First-principles data

With r2SCAN meta-GGA, we obtain for TiTa4Nb (P-3m1) an unsigned quadrupole coupling constant (QCC) of Nb of 3.73 MHz and a highest Nb NQR frequency of 0.622 MHz.

Calculations on Mg2Au4ZnIn (R-3m) with r2SCAN meta-GGA yield an unsigned quadrupole coupling constant (QCC) of Zn of 3.12 MHz, a highest Zn NQR frequency of 0.936 MHz, an electric field gradient Vzz at In of 1.63 ×10²¹ V/m², a ηQ(In) of 0.00, an unsigned quadrupole coupling constant (QCC) of In of 30.4 MHz and a highest In NQR frequency of 5.06 MHz.

With r2SCAN meta-GGA, we obtain for Sr2MgAg3Al4 (P-4m2) an unsigned quadrupole coupling constant (QCC) of Mg of 3.51 MHz and a highest Mg NQR frequency of 1.05 MHz.

With r2SCAN meta-GGA, we obtain for LaRu2Si2N (I4/mmm) an unsigned quadrupole coupling constant (QCC) of Ru of 140 MHz, a highest Ru NQR frequency of 41.9 MHz, an electric field gradient Vzz at Si of 0.49 ×10²¹ V/m², a ηQ(Si) of 0.00, an electric field gradient Vzz at N of -0.09 ×10²¹ V/m² and a ηQ(N) of 0.00.

With r2SCAN meta-GGA, we obtain for ZrTiRh2 (P4/mmm) an unsigned quadrupole coupling constant (QCC) of Ti of 5.85 MHz, a highest Ti NQR frequency of 1.25 MHz, an electric field gradient Vzz at Rh of -4.11 ×10²¹ V/m² and a ηQ(Rh) of 0.00.

With r2SCAN meta-GGA, we obtain for Sr2PdH6 (I4/mmm) an unsigned quadrupole coupling constant (QCC) of Pd of 157 MHz and a highest Pd NQR frequency of 47.1 MHz.

Calculations on Ba2ZnGa3Al4 (P-4m2) with r2SCAN meta-GGA yield an unsigned quadrupole coupling constant (QCC) of Zn of 15.6 MHz and a highest Zn NQR frequency of 4.69 MHz.

Calculations on Y2CrNiSi2C (Cm) with r2SCAN meta-GGA yield an unsigned quadrupole coupling constant (QCC) of Ni of 6.10 MHz, a highest Ni NQR frequency of 3.05 MHz, an electric field gradient Vzz at C of -2.44 ×10²¹ V/m² and a ηQ(C) of 0.42.